Calculated properties

## alluaudite-like Na$_{3}$In$_{2}$(PO$_{4}$)$_{3}$
r2SCAN shifted to the HSE06 gap results
long-wavelength refractive index: 1.64
electronic part of the relative permittivity (ε$_{el}$): 2.69
589 nm refractive index: 1.65
long-wavelength birefringence: 0.019
birefringence (λ = 589 nm): 0.020
Abbe's number: 66

## C$_{17}$H$_{13}$NO (P-1, #2)
r2SCAN+rVV10 results
conduction-band effective mass: 4.00 m_e

## RbErO2 (R-3m)
r2SCAN shifted to the HSE06 gap results
n$_{o}$(589 nm): 1.87
RI at 589 nm (along c): 1.81

## Cl9 Fr3 P2 (P-3m1, #164)
r2SCAN+rVV10 results
energy spacing of the two uppermost valence bands: 1.35 eV